{"compound": "GaAl₂BP₄(112̄0) surface", "space_group": "P3m1, trigonal", "system": "d_slab = 9.2 Å", "method": "DFT-r2SCAN", "surface energy [J/m2]": 0.61}
{"compound": "La3Al3Si", "space_group": "Imm2", "system": "(010) surface, 6.6 Å film", "method": "PET-MAD-S 1.6 (machine-learned potential)", "surface energy [J/m2]": 1.19}
{"compound": "LiTlZnSe₂(010) surface", "space_group": "C2/m, monoclinic", "system": "d_slab = 8.3 Å", "method": "r²SCAN+SOC", "remark": "doubtful: it includes the strain energy of another functional's geometry", "surface energy [J/m2]": 0.34}
{"compound": "WRh(101) surface", "space_group": "P4/mmm, tetragonal", "system": "d_slab = 11.2 Å", "method": "DFT-PBEsol", "surface energy [J/m2]": 2.93}
{"compound": "Ta₈Sn(110) surface", "space_group": "I4/mmm, tetragonal", "system": "d_slab = 13.9 Å", "method": "r²SCAN+SOC", "surface energy [J/m2]": 3.02}
{"compound": "YZrCo₂(110) surface", "space_group": "P4/mmm, tetragonal", "system": "d_slab = 9.0 Å", "method": "DFT (LDA)", "remark": "doubtful: it includes the strain energy of another functional's geometry", "surface energy [J/m2]": 1.57}
{"compound": "SmTiGe", "space_group": "I4/mmm", "system": "(100) surface, 4.0 Å film", "method": "DFT-PBEsol", "surface energy [J/m2]": 1.33}
{"compound": "MnCo₄Ga₅(110) surface", "space_group": "P4/mmm, tetragonal", "system": "d_slab = 5.9 Å", "method": "DFT-PBEsol", "surface energy [J/m2]": 1.79}
{"compound": "Nb₈Ni(100) surface", "space_group": "I4/mmm, tetragonal", "system": "d_slab = 9.6 Å", "method": "DFT-PBEsol", "surface energy [J/m2]": 2.78}
{"compound": "YScRuAg(110) surface", "space_group": "P4mm, tetragonal", "system": "d_slab = 7.0 Å", "method": "r²SCAN+rVV10", "remark": "doubtful: it includes the strain energy of another functional's geometry", "surface energy [J/m2]": 1.58}
{"compound": "InGaSb₂(110) surface", "space_group": "Pmc2₁, orthorhombic", "system": "d_slab = 11.6 Å", "method": "PET-MAD-S 1.6 (machine-learned potential)", "surface energy [J/m2]": 0.41}
{"compound": "SrAgCu₂Sb₂(101̄0) surface", "space_group": "P3̄m1, trigonal", "system": "d_slab = 15.2 Å", "method": "DFT-PBEsol", "surface energy [J/m2]": 0.84}
{"compound": "SrCoRuGe₂(100) surface", "space_group": "I4̄m2, tetragonal", "system": "d_slab = 4.1 Å", "method": "DFT-HSE06", "remark": "doubtful: it includes the strain energy of another functional's geometry", "surface energy [J/m2]": 1.04}
{"compound": "BaSr₂Cu(112̄0) surface", "space_group": "R3̄m, rhombohedral", "system": "d_slab = 8.7 Å", "method": "r²SCAN+SOC", "remark": "doubtful: it includes the strain energy of another functional's geometry", "surface energy [J/m2]": 0.47}
{"compound": "Mg₂Sc₃Pd₄(101̄0) surface", "space_group": "P3̄m1, trigonal", "system": "d_slab = 7.9 Å", "method": "rev-vdW-DF2", "remark": "doubtful: it includes the strain energy of another functional's geometry", "surface energy [J/m2]": 1.42}
{"compound": "NiBi₃(010) surface", "space_group": "Pnma, orthorhombic", "system": "d_slab = 4.1 Å", "method": "DFT-r2SCAN", "surface energy [J/m2]": 0.47}